Calculated properties

According to r2SCAN+rVV10, charge-compensated Al/Gd co-doped polar orthorhombic ZrO2 (Pca2_1) with Al on 6.25% and Gd on 6.25% of cation sites and vacancies on 3.12% of O sites (stress-free, one quasi-random Zr28Al2Gd2O62 cell) (remark: a more distorted form of the stress-free polar phase is lower) has a Bader charge of Al (average) of 2.58 e, a Bader charge of Zr (average) of 2.68 e, a Bader charge of Gd (average) of 2.19 e and a Bader charge of O (average) of -1.36 e.

At the harmonic transition-state theory on optB88-vdW//rev-vdW-DF2 level, the reaction MoO2(acac)* → MoO(acac)* + O* on Mo(321) (acac: acetylacetonate) (remark: the same calculation in rev-vdW-DF2 missed its lab check on barriers) shows a log10 k_fwd (s⁻¹) at 200 °C of 10.3, a log10 k_fwd (s⁻¹) at 300 °C of 10.7, a log10 k_fwd (s⁻¹) at 400 °C of 11.1 and a log10 k_b (s⁻¹ per site, unit coverages) at 300 °C of 2.2.

According to DFT-HSE06, a-HfO2/a-InGaZn4O7 interface with a nearby oxygen vacancy (0.2 Å into the amorphous HfO2 from interface 1, total charge 0, reaction: the O vacancy + H2 → 2 H on its cations) (remark: one path at one site in one model; not checked against measurements) has an energy of the reaction-path starting point relative to the neutral site and H2 at infinite separation of 0.60 eV and a formation energy of the final state from the neutral site and gas-phase H2 of -0.98 eV.

According to RPBE on rescaled r2SCAN geometries, an unsupported nanowire of diameter 0.62 nm with its axis along [100], made of iridium silicide IrSi (Pnma) (12 atoms per repeat, as Ir6Si6, 300 K, current along the wire) (remark: not checked against measurements; functionals differ widely on its moments) has a ballistic conductance G_b of 2.64 G₀, a conductance per unit cross-section in the ballistic limit of 0.656 ×10¹⁵ S/m², a Sharvin conductance per unit area relative to the bulk value of 3.32, a ratio of electrical conductivity to that of the bulk for a common constant relaxation time of 5.46 and a majority-spin fraction of the ballistic conductance of 42 %.

According to DFT-HSE06, a-Al2O3/a-InGaZnO4 interface with a nearby oxygen vacancy (0.6 Å into the amorphous Al2O3 from interface 1, at a site bonded to 3 Al, Fermi level at the VBM of amorphous InGaZnO4, against O2 molecules) (remark: one site in one model; not converged with the cell's size; a lower structure may be missing; not checked against measurements) has a formation energy (q = +2) of -2.17 eV.

According to HSE06 on r2SCAN geometries, an O atom (bonded to 1 In, 1 Ga and 1 Zn at 1.85 to 2.12 Å) in underdense amorphous InGaZnO4 of density 5.24 g/cm³ (defect-free, quenched sample 5) (remark: such values missed their lab check; a learned potential made the glass) has a ¹⁷O quadrupolar coupling constant C_Q of 5.65 MHz.

According to DFT-r2SCAN, an unsupported (111) film with a thickness of 0.62 nm, made of nickel silicide NiSi2 (Fm-3m) (6 atomic layers, both faces Si-terminated and cut 0.78 Å above the next Ni layer, with 8 H atoms/nm² adsorbed in an ordered layer on the top face, 300 K, current along [10-1]) (remark: not checked against measurements; magnetic here, unlike the bulk, perhaps spuriously) has a ballistic conductance per unit width of 4.19 G₀/nm, a conductance per unit cross-section in the ballistic limit of 0.522 ×10¹⁵ S/m², a Sharvin conductance per unit area relative to the bulk value of 0.948, a ratio of electrical conductivity to that of the bulk for a common constant relaxation time of 0.906 and a majority-spin fraction of the ballistic conductance of 37 %.

At the optB88-vdW//rev-vdW-DF2 level, the reaction Ta(N(CH3)2)2* → Ta(N(CH3)2)* + N(CH3)2* on Si-terminated TaSi2(10-12) (remark: this method puts whole depositions too far uphill) shows a surface reaction energy ΔE, each adsorbate in its own cell of -0.02 eV.

At the r2SCAN+rVV10 level, the reaction O-[C5H13O2Si]* + MoF6 → O-MoF5* + [C5H13O2Si]F at a full inhibitor layer of trimethoxy(propyl)silane (bound by Si(nPr)(OMe)3 + H* → SiC5H13O2* + CH4O; 2.8 per nm²) on amorphous SiO2 with 4.1 OH/nm² (1.45 nm² cell) (remark: an unconfirmed saddle; one patch of a glass that a learned potential made; the slab has a lower form) shows a reacting Si–F bond distance at the saddle point of 1.87 angstrom, a reacting Mo–O bond distance at the saddle point of 2.07 angstrom, a reacting Si–O bond distance at the saddle point of 1.95 angstrom and a reacting Mo–F bond distance at the saddle point of 2.03 angstrom.

According to r2SCAN + Landauer transport, the metal-to-metal interface of fcc Ir(111) with an interfacial C dose of 3.5 × 10¹⁴ at/cm² (listed from the bottom up, close-packed rows parallel, the two leads aligned) (remark: this method missed its lab check on sharp joins of pure metals; an idealized interface) has a resistance-area product of 0.162 fΩ m², a R̄ of 23.5 % and a G/A (Landauer) of 1.450 ×10¹⁵ S/m².

According to rev-vdW-DF2, the reaction Ti(cyclo[CCHCHCHCHCH])(C6H6)* → Ti(C6H6)* + cyclo[CCHCHCHCHCH]* on Al-terminated γ-TiAl(110) (remark: this method puts whole depositions too far uphill) has a surface reaction energy ΔE, each adsorbate in its own cell of -0.19 eV.

At the r2SCAN-D4//ωB97X-D3(BJ) level, the gas-phase ion-pair formation e⁻ + Ti(OEt) → Ti⁺ + OEt⁻ + e⁻ (remark: not checked against measurements; a ground state's spin is unsure) shows a thermochemical reaction threshold ΔE(0 K) of 9.12 eV.